Calculated properties

Task: estimate the LAK with a full core hole on r2SCAN geometries result for an O atom (neighbours In at 2.14 Å (which has 5 O), In at 2.32 Å (6 O), In at 2.34 Å (6 O), In at 2.41 Å (6 O)) in amorphous indium gallium zinc oxide with an atomic ratio of In:Ga:Zn = 3:1:1 (melt-quench model no. 6, without defects, 1 eV smearing, energy calibration from the experimental ZnO peak position) (remark: not checked against measurements; a learned potential made the glass).
Answer: O K-edge absorption cross section at the 1st of 2 peaks 0.92 Mb and O K-edge XAS intensity at the top of peak 2 of 2 (as a cross section) 0.73 Mb

Q: What does LAK with a full core hole on r2SCAN geometries give for an O atom (neighbours Zn at 1.89 Å (which has 3 O), Zn at 1.91 Å (3 O), Zn at 1.95 Å (4 O), Zn at 2.13 Å (4 O); 2.73 Å from the defect) at an O vacancy (charge +2; the missing O was bonded to 1 Ga and 2 Zn; nearest metals Ga at 2.3 Å, Zn at 2.4 Å, Zn at 2.9 Å, Ga at 2.9 Å and Ga at 3.1 Å) in amorphous Ga-Zn mixed oxide with a molar Ga-to-Zn ratio of 1:1 (1 eV smearing, energy calibration from the experimental ZnO peak position) (remark: not checked against measurements; a learned potential made the glass)?
A: The O K-edge absorption cross section at the 1st of 2 peaks is 0.79 Mb and the O K-edge XAS intensity at the top of peak 2 of 2 (as a cross section) is 0.97 Mb.

Q: What does LAK with a full core hole on r2SCAN geometries give for an O atom (neighbours Zn at 1.91 Å (which has 4 O), Zn at 1.98 Å (5 O), In at 2.07 Å (6 O), Zn at 2.12 Å (5 O)) in amorphous In-Zn mixed oxide with a molar In-to-Zn ratio of 1:2 (melt-quench model no. 2, without defects, 1 eV smearing, energy calibration from the experimental ZnO peak position) (remark: not checked against measurements; a learned potential made the glass)?
A: The O K-edge absorption cross section at the 1st of 3 peaks is 0.74 Mb, the O K-edge XAS intensity at the top of peak 2 of 3 (as a cross section) is 0.97 Mb and the O K-edge XANES peak cross-section (peak 3 of 3) is 0.75 Mb.

Q: What does LAK with a full core hole on r2SCAN geometries give for an O atom (neighbours Ga at 1.82 Å (which has 5 O), Ga at 1.90 Å (5 O), Ga at 1.95 Å (5 O)) in amorphous Ga2O3 (melt-quench model no. 3, without defects, 1 eV smearing, energy calibration from the experimental ZnO peak position) (remark: not checked against measurements; a learned potential made the glass)?
A: The O K-edge absorption cross section at the 1st of 4 peaks is 0.97 Mb, the O K-edge XAS intensity at the top of peak 2 of 4 (as a cross section) is 0.89 Mb, the O K-edge XANES peak cross-section (peak 3 of 4) is 0.81 Mb and the absolute height of the 4th of 4 oxygen K-edge XAS peaks is 0.51 Mb.

Q: What does r2SCAN with half a core hole give for an O atom (of a hydroxyl; neighbours Ga at 1.84 Å (which has 4 O), Zn at 2.08 Å (4 O); H at 0.981 Å; 0.98 Å from the defect) at interstitial H (charge +1; as a hydroxyl; nearest metals Ga at 2.4 Å, Zn at 2.5 Å, Ga at 3.0 Å, Ga at 3.1 Å and Ga at 3.2 Å) in amorphous Ga-Zn oxide (Ga:Zn = 5:1) (1 eV broadening, energy scale calibrated to ZnO's measured peak) (remark: not checked against measurements; a learned potential made the glass)?
A: The O K-edge absorption cross section at the 1st of 3 peaks is 0.82 Mb, the O K-edge XAS intensity at the top of peak 2 of 3 (as a cross section) is 1.72 Mb and the O K-edge XANES peak cross-section (peak 3 of 3) is 0.82 Mb.

Q: What does r2SCAN with half a core hole give for an O atom (of a hydroxyl; neighbours Ga at 1.88 Å (which has 4 O), Zn at 2.02 Å (4 O); H at 0.980 Å; 0.98 Å from the defect) at interstitial H (charge +1; as a hydroxyl; nearest metals Ga at 2.4 Å, Zn at 2.4 Å, Ga at 2.6 Å, Ga at 3.1 Å and Ga at 3.3 Å) in amorphous Ga-Zn oxide (Ga:Zn = 2:1) (1 eV broadening, energy scale calibrated to ZnO's measured peak) (remark: not checked against measurements; a learned potential made the glass)?
A: The O K-edge absorption cross section at the 1st of 2 peaks is 0.73 Mb and the O K-edge XAS intensity at the top of peak 2 of 2 (as a cross section) is 1.43 Mb.

Task: estimate the LAK with a full core hole on r2SCAN geometries result for an O atom (neighbours Ga at 1.82 Å (which has 5 O), In at 2.07 Å (5 O), In at 2.08 Å (6 O)) in amorphous In-Ga oxide (In:Ga = 1:5) (defect-free, quenched sample 5, 1 eV broadening, energy scale calibrated to ZnO's measured peak) (remark: not checked against measurements; a learned potential made the glass).
Answer: O K-edge absorption cross section at the 1st of 3 peaks 1.02 Mb, O K-edge XAS intensity at the top of peak 2 of 3 (as a cross section) 0.79 Mb and O K-edge XANES peak cross-section (peak 3 of 3) 0.73 Mb

Q: What does LAK with a full core hole on r2SCAN geometries give for an O atom (neighbours Ga at 1.80 Å (which has 4 O), Ga at 1.84 Å (5 O), Zn at 2.01 Å (4 O)) in amorphous Ga-Zn mixed oxide with a molar Ga-to-Zn ratio of 1:2 (melt-quench model no. 4, without defects, 1 eV smearing, energy calibration from the experimental ZnO peak position) (remark: not checked against measurements; a learned potential made the glass)?
A: The O K-edge absorption cross section at the 1st of 4 peaks is 1.08 Mb, the O K-edge XAS intensity at the top of peak 2 of 4 (as a cross section) is 0.83 Mb, the O K-edge XANES peak cross-section (peak 3 of 4) is 0.51 Mb and the absolute height of the 4th of 4 oxygen K-edge XAS peaks is 0.52 Mb.